DFT results

Q: What does r²SCAN give for Bi2 Cl1 Nd1 O4 (space group P4/mmm)?
A: The heat of formation is -2.17 eV per atom.

Task: estimate the r²SCAN+U result for SrCaCo(PO4)2 (space group P-1).
Answer: heat of formation -2.83 eV per atom

Task: estimate the r²SCAN result for perovskite-type SmRh₃B.
Answer: heat of formation -0.80 eV per atom

Q: What does r²SCAN give for Fe1 Ge1 V2 (space group Ama2)?
A: The heat of formation is -0.25 eV per atom.

Q: What does r²SCANh give for delafossite copper gallium oxide?
A: The heat of formation is -1.54 eV per atom.

Q: What does r²SCAN give for Ca2RhCu2 (space group Immm)?
A: The heat of formation is -0.25 eV per atom.

Task: estimate the HSE result for Cr3 O28 P8 Sb1 Zn4 (space group P1).
Answer: heat of formation -2.10 eV per atom

Task: estimate the r²SCAN result for Al1 Co1 Fe6 (space group R3m).
Answer: heat of formation -0.15 eV per atom

Task: estimate the r²SCAN result for Ba7MnRu16O48 (space group P31m).
Answer: heat of formation -1.60 eV per atom

Q: What does r²SCAN give for CdGa4Sb4Se (space group R3m)?
A: The heat of formation is -0.33 eV per atom.

Task: estimate the r²SCAN result for Ca3Mg7Pt4 (space group C2/m).
Answer: heat of formation -0.71 eV per atom

Q: What does HSEsol give for Hg3Cd8GeS12 (space group P1)?
A: The heat of formation is -0.55 eV per atom.

Q: What does DFT-LDA give for Co2 Mg3 Nd4 (space group P2/m)?
A: The heat of formation is -0.11 eV per atom.

Task: estimate the HSE result for Cd7 Hg8 Ni1 O16 (space group C2/m).
Answer: heat of formation -0.71 eV per atom

Q: What does r²SCAN+rVV10 give for Ge1 Si1 Te3 (space group P-31m)?
A: The heat of formation is -0.06 eV per atom.

Q: What does HSEsol give for Mg5 S1 Se4 (space group Immm)?
A: The heat of formation is -1.47 eV per atom.

Q: What does r²SCAN give for B3 Mo3 Ru1 (space group Cmcm)?
A: The heat of formation is -0.40 eV per atom.

Task: estimate the r²SCAN+U result for strontium nickel tungstate (space group P2₁/c).
Answer: heat of formation -2.63 eV per atom

Q: What does r²SCAN give for Al3 Cu6 Zn1 (space group P3m1)?
A: The heat of formation is 0.01 eV per atom.

Q: What does optB86b-vdW give for TlCl (space group Cmcm)?
A: The heat of formation is -1.13 eV per atom.
Experimentally, TlCl (Pm-3m) has a formation enthalpy of -204.1 kJ/mol (298 K).

Task: estimate the HSE result for Mo4 Nd2 O15 (space group P-1).
Answer: heat of formation -2.42 eV per atom

Task: estimate the r²SCAN+rVV10 result for Al1 Ba1 In1 Te4 (space group P4/nbm).
Answer: heat of formation -1.01 eV per atom

Task: estimate the r²SCAN result for Ir1 La28 Pd11 (space group Cm).
Answer: heat of formation -0.55 eV per atom

Task: estimate the r²SCAN+U result for VMo7(P2O7)8 (space group P-1).
Answer: heat of formation -2.35 eV per atom